First-principles data

Q: What does harmonic transition-state theory on optB88-vdW//rev-vdW-DF2 give for the dissociation of adsorbed N$_2$H$_4$ into 2 adsorbed NH$_2$ on Mo(321) at a Cp precoverage of 2.4 nm⁻² (in-plane cell area 1.67 nm²) (remark: the same calculation in rev-vdW-DF2 missed its lab check on clean surfaces' barriers; the layer has a lower arrangement that the search missed)?
A: The log10(k$_f$/s⁻¹) at 200 °C is 10.6, the log10(k$_f$/s⁻¹) at 300 °C is 11.1 and the log10(k$_f$/s⁻¹) at 400 °C is 11.4.

Task: estimate the harmonic transition-state theory on RPBE//rev-vdW-DF2 result for the reaction N2H4* → 2 NH2* on Ru(10-15) precovered with 8.9 O per nm² (1.35 nm² cell) (remark: the layer rearranges into a higher form than its reference, and a lower one may exist; the search may have missed a lower arrangement of the layer).
Answer: log10(k$_f$/s⁻¹) at 200 °C 8.2, log10(k$_f$/s⁻¹) at 300 °C 9.2, log10(k$_f$/s⁻¹) at 400 °C 9.9 and log10 k$_b$ (s⁻¹ per site, unit coverages) at 300 °C -8.6

Q: What does harmonic transition-state theory on rev-vdW-DF2 give for the step Ir(CH$_2$CHCH$_2$)$_3$* + O* → Ir(CH$_2$CHCH$_2$)$_2$(CH$_2$CCH$_2$)* + OH* on Ir(111) with a preadsorbed O coverage of 7.4 nm⁻² (in-plane cell area 1.61 nm²) (remark: this method missed its lab check on clean surfaces' barriers; the barrier may be too low, as DFT didn't follow the whole path; may be too fast, as any rise to the separated fragments isn't counted)?
A: The log₁₀(k$_1$/s⁻¹), forward step, per site with θ = 1 for each adsorbed reactant, T = 200 °C is 8.0, the log₁₀(k$_1$/s⁻¹), forward step, per site with θ = 1 for each adsorbed reactant, T = 300 °C is 8.8 and the log₁₀(k$_1$/s⁻¹), forward step, per site with θ = 1 for each adsorbed reactant, T = 400 °C is 9.3.

Task: estimate the harmonic transition-state theory on r2SCAN+rVV10//rev-vdW-DF2 result for dissociation of adsorbed HCl into Cl* and H* on Rh(211) at a Cl precoverage of 5.6 nm⁻² (in-plane cell area 1.07 nm²) (remark: the same calculation in rev-vdW-DF2 missed its lab check on clean surfaces' barriers; the slab's lower magnetic state isn't used).
Answer: log10(k$_f$/s⁻¹) at 200 °C 12.5, log10(k$_f$/s⁻¹) at 300 °C 12.6, log10(k$_f$/s⁻¹) at 400 °C 12.6 and log10 k$_b$ (s⁻¹ per site, unit coverages) at 300 °C 6.7